Computed values

Rh(CCHCHCHCH)(CH2CHCHCH2) (with cyclic CCHCHCHCH) adsorbed on the Rh(111) slab by rev-vdW-DF2 -> shortest Rh-Rh bond length at the adsorbate/surface interface 2.48 Å, d(C_ads–Rh_surf), shortest 2.12 Å, max. Rh-C bond length (adsorbate) 2.14 Å, longest C–C bond in the adsorbed species 1.49 Å